First-principles data

Ta2WVS8 (tantalum tungsten vanadium sulfide) [Pmm2, #25], Te_{S} center (next to 1 Ta and 2 V), sublattice concentration 1/16 by PBEsol → mean density of states in a window of roughly ±0.4 eV centred on EF 0.473 states/eV per atom, spin polarization ratio near the Fermi energy -6.44 %, total spin moment ms of the cell 2.562 μB, maximum site-projected spin moment 1.063 μB
Ag-Cu compound AgCu3 [P4/mmm, #123], neutral Vac_{Cu} center (next to 4 Ag and 8 Cu), supercell of 32 atoms by SOGGA → mean density of states in a window of roughly ±0.4 eV centred on EF 0.292 states/eV per atom
Mg5YAg6 [P2/m] by r²SCAN+D3(BJ)+SOC → mean density of states in a window of roughly ±0.4 eV centred on EF 0.320 states/eV per atom
TiW2NbSe8 (titanium tungsten niobium selenide) [P-6m2, #187], Sb_{W} center, sublattice concentration 1/8 by rVV10 → mean density of states in a window of roughly ±0.4 eV centred on EF 0.472 states/eV per atom
δ-Pd2Al3 [P-3m1], Rh substituting for Al (6-fold site), 1 in 27 by HSE06 → mean density of states in a window of roughly ±0.4 eV centred on EF 0.263 states/eV per atom
D88 Zr5Si3, Pb_{Si} center, 16.7% Pb-doped by r²SCAN+SOC → mean density of states in a window of roughly ±0.4 eV centred on EF 0.513 states/eV per atom
MoW5Si2 (molybdenum tungsten silicide) [P-4m2, #115] by r2SCAN → mean density of states in a window of roughly ±0.4 eV centred on EF 0.422 states/eV per atom, polycrystalline shear modulus in the Voigt-Reuss-Hill approximation 152.9 GPa, VRH-averaged elastic modulus E 390.5 GPa, alloy formation enthalpy from the Pm-3n parent compounds Mo3Si and W3Si -1.511 meV/atom, νH 0.277, aggregate compressional wave velocity VP 5.742 km/s
SrAu3Si2 [P-1], Sn substituting for Si (6-fold site), 1 in 8 by BLYP → mean density of states in a window of roughly ±0.4 eV centred on EF 0.363 states/eV per atom
CaCd3O4 (calcium cadmium oxide) [P4/mmm, #123], Sb_{Cd} center (site 2 of 2), 16.7% Sb-doped by PBEsol → mean density of states in a window of roughly ±0.4 eV centred on EF 0.119 states/eV per atom
Sr-Ir-Pt-Al compound Sr2IrPt3Al4 [P-4m2, #115], neutral Ir_{i} center, supercell of 30 atoms by PBEsol (remark: doubtful: a label or description may not fit the structure that was computed) → mean density of states in a window of roughly ±0.4 eV centred on EF 0.425 states/eV per atom
Pt3Si [Pnma], Au substituting for Pt (10-fold site), 4.17% Au by BLYP → mean density of states in a window of roughly ±0.4 eV centred on EF 0.322 states/eV per atom
V [Pm-3n], neutral O interstitial, 32-atom cell by optPBE-vdW → mean density of states in a window of roughly ±0.4 eV centred on EF 1.257 states/eV per atom
TaV2Ge6 (tantalum vanadium germanide) [C222, #21], Hf_{V} center, sublattice concentration 1/8 by r²SCAN+rVV10 → mean density of states in a window of roughly ±0.4 eV centred on EF 0.404 states/eV per atom
Mg-Y-Rh compound MgY3Rh8 [Cm, #8], neutral Vac_{Y} center (next to 3 Mg, 12 Rh and 1 Y), supercell of 36 atoms by r2SCAN → mean density of states in a window of roughly ±0.4 eV centred on EF 0.774 states/eV per atom
Sr-Au-Al compound Sr2AuAl [R3m, #160], neutral Al_{Au} center, supercell of 52 atoms by BEEF-vdW → mean density of states in a window of roughly ±0.4 eV centred on EF 0.847 states/eV per atom
Cu3AsS4 [P-43m, #215], Ir_{Cu} center, sublattice concentration 1/12 by PBEsol → mean density of states in a window of roughly ±0.4 eV centred on EF 0.394 states/eV per atom
Pt-In compound Pt2In3 [P-3m1, #164], Ge_{Pt} center, sublattice concentration 1/12 by PBEsol → mean density of states in a window of roughly ±0.4 eV centred on EF 0.299 states/eV per atom
Fe5Ga3 [Cmmm] by HSE06 → mean density of states in a window of roughly ±0.4 eV centred on EF 0.280 states/eV per atom, spin polarization ratio near the Fermi energy -20.31 %, maximum site-projected spin moment 3.076 μB
W7Mo5 [Cmmm], neutral W vacancy (site 3 of 3), 24-atom cell by HISS → mean density of states in a window of roughly ±0.4 eV centred on EF 0.412 states/eV per atom
Co-Cu-Ag-Al compound Co2Cu4AgAl [Pmm2, #25] by PBEsol → mean density of states in a window of roughly ±0.4 eV centred on EF 0.800 states/eV per atom, maximum site-projected spin moment 1.379 μB
Sc2PBi [P63/mmc, #194] by r2SCAN → mean density of states in a window of roughly ±0.4 eV centred on EF 0.428 states/eV per atom
Sc-Ni-Zn-Ga compound Sc4Ni2ZnGa [R-3m, #166], Pt_{Ni} center, sublattice concentration 1/8 by HSE06 → mean density of states in a window of roughly ±0.4 eV centred on EF 0.494 states/eV per atom
NbNiSi2 (niobium nickel silicide) [P4/nmm, #129] by r2SCAN → mean density of states in a window of roughly ±0.4 eV centred on EF 0.443 states/eV per atom, spin polarization ratio near the Fermi energy -20.00 %, maximum site-projected spin moment 0.401 μB
Co3Ag [Pmmn] by HSE06 → mean density of states in a window of roughly ±0.4 eV centred on EF 0.259 states/eV per atom, spin polarization ratio near the Fermi energy -2.88 %, maximum site-projected spin moment 2.324 μB